1. TlCr2PaO8 (thallium chromium protactinium oxide) (C2/m, no. 12): r2SCAN average atomic basin volume of thallium from Bader analysis 29.9 Å³, average atomic basin volume of chromium from Bader analysis 8.1 Å³, average atomic basin volume of protactinium from Bader analysis 16.1 Å³, average atomic basin volume of oxygen from Bader analysis 18.1 Å³
2. YCo2Sb2 (yttrium cobalt antimonide) (I4/mmm, no. 139): r2SCAN average atomic basin volume of yttrium from Bader analysis 16.9 Å³, average atomic basin volume of cobalt from Bader analysis 14.8 Å³, average atomic basin volume of antimony from Bader analysis 25.0 Å³
3. ZnCrF6 (R-3): r²SCAN+U average atomic basin volume of zinc from Bader analysis 8.4 Å³, average atomic basin volume of chromium from Bader analysis 6.3 Å³, average atomic basin volume of fluorine from Bader analysis 13.5 Å³
4. orange HgI2 (P4_2/nmc, no. 137): r²SCAN+rVV10 average atomic basin volume of mercury from Bader analysis 28.0 Å³, average atomic basin volume of iodine from Bader analysis 46.4 Å³
5. Sc-Co-Ag compound Sc4Co3Ag (P4/mmm, no. 123): r2SCAN average atomic basin volume of scandium from Bader analysis 11.2 Å³, average atomic basin volume of cobalt from Bader analysis 21.0 Å³, average atomic basin volume of silver from Bader analysis 25.7 Å³
6. YNiCuSn (F-43m): r2SCAN average atomic basin volume of yttrium from Bader analysis 14.2 Å³, average atomic basin volume of nickel from Bader analysis 16.6 Å³, average atomic basin volume of copper from Bader analysis 15.6 Å³, average atomic basin volume of tin from Bader analysis 22.4 Å³
7. La2Au3Si3 (Pmmn): r2SCAN average atomic basin volume of lanthanum from Bader analysis 21.7 Å³, average atomic basin volume of gold from Bader analysis 23.9 Å³, average atomic basin volume of silicon from Bader analysis 17.7 Å³
8. NaPdUSe3 (sodium palladium uranium selenide) (Cmcm, no. 63): r2SCAN average atomic basin volume of sodium from Bader analysis 10.5 Å³, average atomic basin volume of palladium from Bader analysis 20.3 Å³, average atomic basin volume of uranium from Bader analysis 19.8 Å³, average atomic basin volume of selenium from Bader analysis 31.4 Å³
9. Cs2KHgBr5 (cesium potassium mercury bromide) (Cmc2_1, no. 36): r²SCAN+rVV10 average atomic basin volume of cesium from Bader analysis 38.6 Å³, average atomic basin volume of potassium from Bader analysis 22.0 Å³, average atomic basin volume of mercury from Bader analysis 24.6 Å³, average atomic basin volume of bromine from Bader analysis 42.1 Å³
10. Ta5Si3B (P6_3/mcm, no. 193): r2SCAN average atomic basin volume of tantalum from Bader analysis 13.8 Å³, average atomic basin volume of silicon from Bader analysis 16.9 Å³, average atomic basin volume of boron from Bader analysis 11.0 Å³
11. C6H10CoN2O8 (C2/c, no. 15): r²SCAN+U+rVV10 average atomic basin volume of nitrogen from Bader analysis 12.6 Å³, average atomic basin volume of hydrogen from Bader analysis 2.5 Å³, average atomic basin volume of cobalt from Bader analysis 9.4 Å³, average atomic basin volume of carbon from Bader analysis 7.5 Å³, average atomic basin volume of oxygen from Bader analysis 17.2 Å³
12. La-Ir-Ag compound La2Ir2Ag (Immm, no. 71): r2SCAN average atomic basin volume of lanthanum from Bader analysis 21.3 Å³, average atomic basin volume of iridium from Bader analysis 25.0 Å³, average atomic basin volume of silver from Bader analysis 21.4 Å³